First-principles data

RhAlCu4 intermetallic (space group P4/mmm, tetragonal) by r2SCAN -> density of states within about 0.2 eV of the Fermi level 0.463 states/eV per atom, Drude plasma energy (mean over directions) 5.367 eV, Drude plasma energy (in the basal plane) 5.557 eV, Drude plasma energy (along c) 4.967 eV, resistivity times mean free path, ρλ (mean over directions) 10.43 10⁻¹⁶ Ω m², resistivity times mean free path, ρλ (in the basal plane) 9.577 10⁻¹⁶ Ω m²
PdNiGa intermetallic (space group P4/nmm, tetragonal) by HSE06 -> density of states within about 0.2 eV of the Fermi level 0.343 states/eV per atom
Sc3C2 (scandium carbide) (space group R-3c, rhombohedral) by r2SCAN+SOC -> density of states within about 0.2 eV of the Fermi level 0.649 states/eV per atom
HfZn3Ga3 intermetallic (space group R-3m, rhombohedral), cell parameters taken from VZn3Ga3 by PBEsol -> density of states within about 0.2 eV of the Fermi level 0.273 states/eV per atom
Ta3RuN4 (tantalum ruthenium nitride) (space group P-6m2, hexagonal) by PBEsol -> density of states within about 0.2 eV of the Fermi level 0.466 states/eV per atom
Li2SnGeAs2 (space group P1, triclinic) by PBEsol -> density of states within about 0.2 eV of the Fermi level 0.279 states/eV per atom
Mg2Pd3Ga (space group P-3m1), on the lattice of Mg2Pd3Sn by r2SCAN -> density of states within about 0.2 eV of the Fermi level 0.392 states/eV per atom, Drude plasma energy (mean over directions) 7.004 eV, Drude plasma energy (in the basal plane) 7.097 eV, Drude plasma energy (along c) 6.814 eV, resistivity times mean free path, ρλ (mean over directions) 9.169 10⁻¹⁶ Ω m², resistivity times mean free path, ρλ (in the basal plane) 8.888 10⁻¹⁶ Ω m²
NbNiAl2 intermetallic (space group Pmmn, orthorhombic) by N12 -> density of states within about 0.2 eV of the Fermi level 0.575 states/eV per atom